Computed values

| crystal | space group | case | method | remark | result | measured |
|---|---|---|---|---|---|---|
| CoSe | #194 | at 4 GPa | vdW-DF-C09 | - | lowest ω_opt(Γ) (< 0 if imaginary) 105.8 cm-1 | - |
| PbFeO2 | #123 | - | PBE | - | net magnetic moment μ 0.8 μB per atom | - |
| TaNbN2 | #156 | - | PBEsol | - | density of electronic states g(E) within roughly 0.2 eV on either side of the Fermi level 0.251 states/eV per atom | - |
| Zn2SSe | P3m1 | +1.5% uniaxial strain along [11-20] | HSE06@PBE | - | calculated Eg^dir 2.422 eV | - |
| heazlewoodite-type Ni3Se2 | - | -1.5% biaxial strain in the (0001) plane, other dimensions held | LDA | - | density of electronic states g(E) within roughly 0.2 eV on either side of the Fermi level 0.398 states/eV per atom; total energy per atom referenced to zero strain 6.902 meV per atom; average in-plane stress (tensile positive) -5.632 GPa | - |
| In2GaAlSe6 | - | two-dimensional crystal, +1.5% biaxial strain in its plane | PBEsol | - | CBM effective mass 0.32 m_e | - |
| α-Ti | P63/mmc | +0.5% biaxial strain in the (0001) plane | PBE | - | calculated VBM–CBM gap 0.0 eV | unstrained Ti (P63/mmc): band gap = 0 eV (a metal, no gap) |
| Ni3Sn | Pmmn | - | LDA | doubtful: it includes the strain energy of another functional's geometry | formation energy per atom -0.2 eV/atom | Ni3Sn (LT, P63/mmc): formation enthalpy = -93.8 kJ/mol (298 K) |